First-principles data

Compound & System & Method & Remark & Result \\
\hline
aqueous cleavage of the Si-O bond of Si(OH)2-O in the ring Si(OH)2O(SiH2O) (a cluster model of strained SiO2) by HO2⁻ (keeping its O-O bond) & 3 added explicit waters, c(etchant) = 1 mol/L, along the associative path & r2SCAN-D4/SMD//B3LYP-D4 & this method missed its lab check; another of the molecules may react from a side branch more easily & Gibbs energy barrier at 25 °C (largest rise from the reactants or any minimum reached first) 31.4 kJ/mol; log10 of the Eyring rate per bond in s⁻¹ (25 °C, 1 mol/L of etchant) 7.3 \\
rearranged form of amorphous Al2O3 with F & one impact of a neutral 35 eV Ar atom, incident along the normal, aimed at a point 0.1 Å from the middle of the widest gap between the top atoms, on a line that passes 0.39 Å from Al 1.4 Å below the top and 1.55 Å from O 0.9 Å below the top, slab at 0 K, depths below the host's highest atom, negative above it & r2SCAN molecular dynamics & one trajectory, not a mean; a learned potential made the glass & kinetic energy of the projectile (at 64.6 fs) 1.89 eV; kinetic energy of the projectile (at 107 fs) 2.06 eV; kinetic energy of the projectile (at 147.3 fs) 2.12 eV; kinetic energy of the projectile (at 168.3 fs) 2.12 eV; kinetic energy of the projectile (at 207.4 fs) 2.16 eV \\
aluminum nitride (AlN) & B$_{Al}$-Li$_{Al}$, charge -1, spin 1/2, about C1 symmetry, nucleus: Li with 3 N at 1.94 to 1.97 Å, part of the defect, 2.47 Å from the atom with the most spin & r2SCAN on HSE06 geometries & - & isotropic ⁷Li hyperfine coupling a -6.32 MHz; axial ⁷Li hyperfine coupling b (A∥ = a + 2b) 2.28 MHz; quadrupole coupling eQVzz/h of ⁷Li -0.39 MHz; net spin on the atom (in its Voronoi cell) 0.019 electrons \\
uncoated ZrN(100) substrate & ordered monolayer of the thiol C4H10S (R-SH → RS* + ½ H2, R = butyl), molecules packed at 3.18 per nm², 1 to a cell & BEEF-vdW on rev-vdW-DF2 geometries & not checked against measurements & reaction energy per molecule (from the uncoated surface and the gas, negative if favourable) -1.82 eV; work function of the uncoated surface 2.71 eV \\
CH3O adsorbed on Ru(0001) precovered with 3.1 Me-amd per nm² & 1.59 nm² cell, Me-amd: N,N'-dimethylacetamidinate & r2SCAN+rVV10//rev-vdW-DF2 & the same calculation in rev-vdW-DF2 missed its lab check on clean surfaces & formation energy (against CH4(g), H2O(g) and H2(g)) 0.96 eV \\
Co(0001) + adatom & added Co atom (originally bonded to 3 Co) carrying 3 CO, 1.31 nm² surface cell & r2SCAN+rVV10 & a state may be metastable & number of the Co atom's remaining bonds to the surface 3 \\
Ga-Zn-O in the amorphous phase (Ga:Zn at. ratio 1:2) & O atom (neighbours Ga at 1.86 Å (which has 4 O), Zn at 1.95 Å (4 O), Zn at 1.97 Å (4 O), Zn at 2.20 Å (4 O)), undefected host, quenched structure no. 2, broadening width 1 eV, energies corrected to reproduce the experimental peak in ZnO & r2SCAN with a full core hole & not checked against measurements; a learned potential made the glass & peak cross-section of the O K-edge absorption (1st of 3 peaks) 1.18 Mb; peak cross-section of the O K-edge absorption (2nd of 3 peaks) 0.98 Mb; peak cross-section of the O K-edge absorption (3rd of 3 peaks) 0.65 Mb \\
aqueous oxidation of the Si-Si bond of SiF-Si at a corner of a ten-atom cage cut from silicon and capped with H, as on a (111) face (a cluster model of silicon) by H2SO5 & +3 explicit H2O, [preassociated etchant] = 1 M, one-step oxidation & LC-ωPBE-D3(BJ)/SMD//B3LYP-D4 & this method missed its lab check; the change with temperature is unreliable & log10 of the Eyring rate per bond in s⁻¹ (80 °C, 1 mol/L of preassociated etchant) -7.7; log10 of the Eyring rate per bond in s⁻¹ (130 °C, 1 mol/L of preassociated etchant) -6.4 \\
single Pb atom on suspended single-layer 1T-HfS$_2$ with one V_S in the top face & adatom site after deposition from below & r2SCAN+rVV10 & this method missed its lab check & height above the sheet's mid-plane -3.18 Å \\
CO$_2$* → CO* + O* on Al-terminated RuAl(100) with 11.2 CO nm⁻² preadsorbed & surface cell area 1.07 nm² & RPBE//rev-vdW-DF2 & not checked against measurements; an adsorbed state may be short-lived; the layer rearranges into a higher form than its reference, and a lower one may exist & reaction energy (each species adsorbed separately) 1.48 eV \\
hydrogen interstitial defect in amorphous In-Sn-Zn oxide of metal composition In:Sn:Zn = 1:1:1 & sample #4, 150 atoms & r2SCAN & a learned potential made the glass; not checked against measurements & mean energy over all O sites, relative to the most stable form found (charge +1) 0.89 eV; standard deviation of the energy over all O sites (charge +1) 0.42 eV \\
amorphous In-Ga-Zn-O (In:Ga:Zn = 1:3:2) & O atom (bonded to 1 In, 1 Ga and 1 Zn; to 1 In, 2 Ga and 1 Zn without the defect; 1.59 Å from the defect) at an O vacancy (charge +2; the missing O was bonded to 1 In, 2 Ga and 1 Zn; nearest metals In at 2.1 Å, Zn at 2.3 Å, Ga at 2.4 Å, Ga at 2.4 Å and In at 2.8 Å) & LAK on r2SCAN geometries & such values missed their lab check; a learned potential made the glass & quadrupole coupling C_Q of ¹⁷O 4.18 MHz \\